Computed values

YScAlN3 [Imm2]; LDA (remark: doubtful: it includes the strain energy of another functional's geometry); E_f -1.78 eV atom⁻¹
ordered Ga₀.₇₅Al₀.₂₅As [Cm, no. 8]; r²SCAN; harmonic mean of the directional hole effective masses 0.182 m0
TaMo₂S₃Se₃ [Cm, no. 8], +1% biaxial strain in the (001) plane; v2-sregTM; average DOS within approximately ±0.2 eV of the Fermi level 0.337 states/eV per atom
TaWRhNi₅ [Amm2, no. 38]; vdW-DF-cx; average DOS within approximately ±0.2 eV of the Fermi level 0.691 states/eV per atom
FeV₂Si₂ [P4/mbm, no. 127]; r²SCAN (remark: doubtful); volume per atom 12.6 Å^3/atom
Si₅Ge₆C [P3m1, no. 156]; r²SCAN; E_f 0.22 eV atom⁻¹
InSeBr (indium selenide bromide) [P3m1, no. 156]; HSE06+D3; absorption edge at α = 10 μm⁻¹ 3.445 eV; power reflection coefficient at 589 nm 17.48 %; n(589 nm) 2.437; optical extinction coefficient at a wavelength of 589 nm 0.000; n(193 nm) 2.648; optical extinction coefficient at a wavelength of 193 nm 1.646
TaSn₂SSe₅ [P3m1, no. 156]; rev-vdW-DF2; volume per atom 24.2 Å^3/atom